DFT results

According to PBE+D3(BJ), Zr4S3Se3Te2 [Pm] has a volume per atom of 25 Å³/atom.